Q: What does a mean-field microkinetic model on RPBE//rev-vdW-DF2 (worse than guessing on published processes) give for Mo deposition on an Mo(110) substrate by thermal ALD with sequential exposures to MoOCl$_{4}$ and then H$_{2}$ (doses: 10 Pa for 2 s then 100 Pa for 10 s, with 5 s purges) (remark: this model missed its lab check; saturation is unsure, as dense layers rebuild the surface; no growth of Mo, with solid Mo4O11 favoured; that may be false, as this functional puts deposition too far uphill)?
A: The net Mo atom uptake per ALD cycle at 100 °C is 0.00 atoms/nm², the net Mo atom uptake per ALD cycle at 200 °C is 0.00 atoms/nm² and the net Mo atom uptake per ALD cycle at 300 °C is 0.00 atoms/nm².